Compound	Symmetry	Method	Remark	E_form [eV/atom]
InScO3	R3c, #161	MACE-MPA-0+D3(BJ) (machine-learned potential)	-	-2.76
BiPb2TaO6	Pmm2, #25	r2SCAN	-	-1.83
Ru5Co3Al8	Pmmm, #47	PBE	doubtful: it includes the strain energy of another functional's geometry	-0.60
TaWO4	Pmn21, #31	r2SCAN	doubtful: it includes the strain energy of another functional's geometry	-2.40